Computed values

optB88-vdW on rev-vdW-DF2 geometries gives an ordered monolayer of the phosphonic acid C18H39O3P (R-PO(OH)2 → RPO3H* + ½ H2, R = octadecyl) on bare Ag(111) (3.47 molecules per nm², 1 per cell) (remark: not checked against measurements) a monolayer formation energy per molecule from the uncoated substrate and the vapor (negative values favorable) of -3.26 eV.
r2SCAN with semicore states gives a Zn atom (bonded to 4 O at 1.95 to 2.00 Å) in amorphous InGaZnO₄ cooled from the melt at 3 K/ps (non-defective cell, melt-quench realization 4) (remark: such values missed their lab check; a learned potential made the glass) a ⁶⁷Zn C_Q of 10.5 MHz.
r2SCAN ΔSCF predicts that a vacancy of O next to a vacancy of O in β-Ga2O3 in C2/m (charge 0, on the O site with 3 Ga at 1.84 to 1.94 Å, atom: O with 4 Ga at 1.93 to 2.07 Å, 3.0 Å from the defect) (remark: such values missed their lab check) has a ΔE_B(O 1s) relative to the same site in the perfect lattice of -0.38 eV, an O 1s core-level shift with respect to the site-averaged pristine bulk value of -0.28 eV, an initial-state term of ΔE_B(O 1s) (defective minus perfect crystal, same site) of -0.24 eV and a final-state term of the O 1s CLS (referenced to the equivalent site in the defect-free bulk) of -0.14 eV.
hybrid DFT (HSE06) predicts that interstitial H in amorphous In-Ga-Zn-O with an In:Ga:Zn atomic ratio of 2:2:1 (mean over 4 sites with 1 In + 1 Ga around the site, Fermi level at the conduction band minimum, against ½H2) (remark: a learned potential made the glass; not checked against measurements) has a DFE in charge state -1 (hydride only in charge state -1) of 1.48 eV.
r2SCAN on r2SCAN+rVV10 geometries gives a free-standing (111) film of 3 cation layers cut from polar orthorhombic (Pca21) Hf0.5Zr0.5O2 (polar axis c, Hf and Zr in alternate planes, with 1 × (F⁻ added on the positive face and O replaced by F on the negative face) per 45 Å² cell) (remark: not checked against measurements) a specific surface energy (mean of both faces, relative to the crystal and free HF and H2O at 0 K) of 0.83 J/m^2, an energy with respect to the bulk monoclinic (P21/c) phase and isolated HF and H₂O molecules at 0 K of 447.9 meV per cation, an E(parent bulk) − E(monoclinic P21/c bulk) of 54.6 meV per cation, a ΔE per added surface charge pair vs. the bare slab (HF consumed, H₂O released, ΔE < 0 is favorable) of -2.950 eV and a vacuum level of the positively polarized surface relative to the negatively polarized surface of 0.38 eV.
HSE06 + Boltzmann transport with a constant mean free path predicts that CaAuAl in #62 (r2SCAN-optimized geometry with lattice parameters b < a < c) (remark: not checked against measurements) has a transverse orbital magnetoresistance Δρ/ρ at Bλ = 100 T nm (averaged over three axes) of 1.8 %, a transverse orbital magnetoresistance Δρ/ρ at Bλ = 1000 T nm (averaged over three axes) of 44 %, a longitudinal Lorentz-force magnetoresistance Δρ/ρ_0 (three-axis mean, B × mean free path = 100 T nm) of 0.86 % and a longitudinal Lorentz-force magnetoresistance Δρ/ρ_0 (three-axis mean, B × mean free path = 1000 T nm) of 16 %.
r2SCAN+rVV10 predicts that an unsupported 8-cation-layer HfO₂ (1̄01) slab cleaved from the monoclinic P21/c phase (adsorbate density 1 H₂O/35 Å² on each face) (remark: not checked against measurements; sensitive to the arrangement of H; the k-mesh can miss a band edge) has a mean ionization potential (IP) of the top and bottom surfaces of 6.96 eV, an electron affinity χ (two-surface average) of 2.30 eV and a theoretical E_g (counting any surface states) of 4.67 eV.
binary-encounter-Bethe (BEB) theory on Hartree-Fock orbitals with an ωB97M-V threshold gives gaseous Ru(OMe) (name: methoxoruthenium) (remark: not checked against measurements; Hartree-Fock's electronic state may differ from DFT's) a σ_max (total electron-impact ionization) of 11.0 Å² and an electron kinetic energy at the ionisation cross-section peak (E_peak) of 78 eV.